Compound & Symmetry & Case & Functional & Remark & Result \\
\hline
HfO$_2$ & Pca2$_1$, no. 29 & lanthanum–magnesium defect pair (La$_{Hf}$–Mg$_{Hf}$), energetically preferred configuration in each charge state & HSE06 hybrid DFT & the pair may not be bound; not checked against measurements & ε(-1/-3) − E$_{VBM}$ at ΔV/V = -1.5% (hydrostatic) 1.810 eV; ε(-1/-3) − E$_{VBM}$ at ΔV/V = +1.5% (hydrostatic) 1.719 eV; defect level E(-1/-3) − E$_v$, (001) biaxial strain of -2% 1.861 eV; defect level E(-1/-3) − E$_v$, (001) biaxial strain of +2% 1.662 eV; thermodynamic transition level ε(-1/-3) relative to the valence band maximum, uniaxial stress along [100] giving -1% strain 1.744 eV; thermodynamic transition level ε(-1/-3) relative to the valence band maximum, uniaxial stress along [100] giving +1% strain 1.778 eV \\
PtSSe (Se-Pt-S from the bottom) on HfS$_2$ bilayer sliding from AbC AbC to AbC BcA stacking & - & stacking sequence read from the bottom up, capital letters denote anions, lattice-matched by strain & HSE06-D3(BJ) on r2SCAN+rVV10 geometries & not checked against measurements & electrostatic potential step change (top − bottom, in vacuum) 48.4 mV; switchable 2D polarization (half the absolute change in out-of-plane dipole moment per unit area) 0.214 pC/m \\
Au & Fm-3m & S on Au's site & GGA-PBEsol & this method missed its lab check & P$_{min}$, lowest principal value of the elastic dipole tensor P$_{ij}$ (P > 0 for expansion) 1.4 eV; intermediate eigenvalue of the elastic dipole tensor (positive for lattice expansion) 1.4 eV; P$_1$ (elastic dipole principal values ordered P$_1$ ≥ P$_2$ ≥ P$_3$, positive for dilatation of the crystal) 1.5 eV \\
gas-phase ion-pair formation e⁻ + Hf(NHMe)(NMe2)3 → Hf(NHMe)(NMe2)2⁺ + NMe2⁻ + e⁻ & - & - & PBE0-D3(BJ)//ωB97X-D3(BJ) & not checked against measurements & thermochemical onset at 0 K 8.83 eV \\
gaseous Al(SiH3)Cl2 & - & name: dichloro(silyl)aluminium & G0W0@ωB97X-D3(BJ)//ωB97X-D3(BJ) & - & BE of occupied level 1 (levels counted from the highest, degeneracies grouped) 10.7 eV \\
reaction Cu(Me-amd)* → Cu(CH3NC(CH3)NCH2)* + H* on Al-terminated θ-CuAl2(001) precovered with 2.2 Me-amd per nm² & - & 1.83 nm² cell, Me-amd: N,N'-dimethylacetamidinate & optB88-vdW//rev-vdW-DF2 & the same calculation in rev-vdW-DF2 missed its lab check on clean surfaces' barriers; the layer has a lower arrangement that the search missed; the surface itself rearranges; the layer rearranges into a higher form than its reference, and a lower one may exist; the clean surface was searched harder than the layer; the clean surface's cell may differ in width & ΔΔE_TS (covered − clean, each vs. gas phase) 1.39 eV \\
a Ga dangling bond (backed by three N) with added NH2 near the interface of Si3N4 on the polar faces of GaN & - & 0.6 Å into the GaN from interface 1, the Ga face, (0001), of GaN against Si3N4 & r2SCAN meta-GGA & one site in one model; the defect moves or rebonds away from this site; the site was built around H, so may be tight; a lower structure may be missing; the passivant also bonds to other atoms; its depth differs with its charge; not checked against measurements & binding energy (positive if bound) relative to a free NH$_2$ radical, Fermi level at the CBM of GaN 3.86 eV \\
SrTiO$_3$ (perovskite, 8 f.u. cell, 2 Na in place of Sr, 2 Ta in place of Ti) & - & monoclinic Cm, one special quasirandom structure, stress-free, pseudocubic axes a ≤ b ≤ c & r2SCAN+rVV10 & this method missed its lab check; the cell is polar, so this may be a frozen ferroelectric's response; its force constants are noisier than usual; omits the quantum motion that keeps real SrTiO3 non-polar & frequency of the a-polarised soft phonon 149 cm^-1; soft phonon frequency for polarization along b 146 cm^-1; soft-mode wavenumber along c 146 cm^-1; fractional soft-mode contribution to ε$_{ion}$ along a 0.19; relative weight of the soft mode in the phonon part of the permittivity (E ∥ b) 0.31; c-axis soft-mode contribution normalized to the c-axis ionic dielectric constant 0.31 \\